a-Al$_{2}$O$_{3}$ with an OH site density of 7.2 sites/nm², (3-aminopropyl)triethoxysilane adsorbed, A = 1.11 nm² per cell / transition-state theory on optB88-vdW//r²SCAN+rVV10 (remark: not checked against measurements; crowded by its periodic images; one patch of a glass that a learned potential made; the slab has a lower form) / Arrhenius activation energy E$_{a}$,des for desorption of the intact molecule, T = 250 °C 2.34 eV / log10[k$_{des}$,mol (s⁻¹)] at 150 °C -6.7 / log10[k$_{des}$,mol (s⁻¹)] at 250 °C -1.3 / log10[k$_{des}$,mol (s⁻¹)] at 350 °C 2.3 / log10[k$_{des}$,mol (s⁻¹)] at 450 °C 4.9
gas-phase proton-transfer reaction Al(CH$_{3}$)$_{2}$Cl + HCl → Al(CH$_{3}$)Cl$_{2}$ + CH$_{4}$ / ωB97M-V//ωB97X-D3(BJ) / κ$_{Eck}$ at 100 °C for the highest-lying TS 1.4 / κ$_{Eck}$ at 200 °C for the highest-lying TS 1.2 / κ$_{Eck}$ at 300 °C for the highest-lying TS 1.1 / κ$_{Eck}$ at 400 °C for the highest-lying TS 1.1
non-crystalline In–Ga–Zn oxide with [In]:[Ga]:[Zn] = 5:1:6, O atom (neighbours Zn at 1.89 Å (which has 4 O), Zn at 1.91 Å (4 O), Zn at 2.07 Å (3 O), In at 2.21 Å (7 O); 2.88 Å from the defect) at an O vacancy (charge 0; the missing O was bonded to 1 In and 3 Zn; nearest metals In at 1.5 Å, Zn at 1.5 Å, Zn at 2.4 Å, Zn at 2.9 Å and In at 3.5 Å), broadened by 1 eV, energy scale aligned to the experimental peak of ZnO / r²SCAN with half a core hole (remark: such values missed their lab check; a learned potential made the glass; it may ionize in a larger cell) / O K-edge absorption threshold (taken at a cross-section of 0.25 Mb) 532.03 eV / O K-edge XAS centroid (528–548 eV) 538.96 eV / E$_{peak}$ (O K-edge XAS, peak 1 of 4) 534.0 eV / position of the 2nd of 4 oxygen K-edge absorption peaks 535.5 eV / O K-edge absorption peak energy (3rd of 4 peaks) 538.7 eV / energy of the 4th of 4 peaks in the oxygen K-edge X-ray absorption spectrum 546.0 eV
Cu_Ir in Ir(111) (site depth 4.4 Å) / rev-vdW-DF2 (remark: this method missed its lab check on pure metals) / energy to replace one iridium atom with copper using the elemental solids as reservoirs 0.65 eV
bare C54-phase TiSi$_{2}$(001), Sn atom (in C2H6NSn; bonded to N, and to Si of the surface) of reacted Sn(NMe2)4 (split into C2H6NSn (on Si and Ti), 2 × C2H6N (on Ti) and C2H6N (on Si)), adsorbed at an areal density of 0.64/nm² / RPBE ΔSCF on r²SCAN+rVV10 geometries (remark: not checked against measurements; the thin slab distorts; the surface is metastable, as it has a lower form; other products may be lower) / core-level Sn 3d5/2 binding-energy shift (relative to Sn bonded to 4 N in gaseous Sn(NMe2)4, after adding the adsorbate-free surface's work function) -2.24 eV
bare Ru(0001) surface, tetrakis(ethylmethylamido)hafnium adsorbed on a full inhibitor layer of acetylacetone (enol) (bound by Hacac → C5H7O2* + ½ H2; 2.5 per nm²), less one molecule per cell,, A = 1.57 nm² per cell / transition-state theory on rev-vdW-DF2//r²SCAN+rVV10 (remark: not checked against measurements; with estimated vibrations) / Arrhenius activation energy E$_{a}$,des for desorption of the intact molecule, T = 250 °C 1.00 eV / log10[k$_{des}$,mol (s⁻¹)] at 150 °C 8.5 / log10[k$_{des}$,mol (s⁻¹)] at 250 °C 10.8 / log10[k$_{des}$,mol (s⁻¹)] at 350 °C 12.3
amorphous indium-gallium oxide (1:1 In:Ga), O atom (neighbours Ga at 1.85 Å (which has 5 O), In at 2.07 Å (5 O), In at 2.09 Å (6 O)), defect-free, melt-quenched sample 2, broadened by 1 eV, energy scale aligned to the experimental peak of ZnO / LAK with a full core hole on r²SCAN geometries (remark: such values missed their lab check; a learned potential made the glass) / O K-edge absorption threshold (taken at a cross-section of 0.25 Mb) 531.44 eV / O K-edge XAS centroid (528–548 eV) 538.93 eV / E$_{peak}$ (O K-edge XAS, peak 1 of 4) 533.0 eV / position of the 2nd of 4 oxygen K-edge absorption peaks 538.3 eV / O K-edge absorption peak energy (3rd of 4 peaks) 540.4 eV / energy of the 4th of 4 peaks in the oxygen K-edge X-ray absorption spectrum 544.1 eV
gaseous ZnCl(StBu)⁺, doublet, cation of: (tert-butanethiolato)chlorozinc / ωB97X-D3(BJ) / interatomic distance d(Zn-Cl) 2.056 Å / interatomic distance d(Zn-S) 2.249 Å / θ(Cl–Zn–S) 176 degrees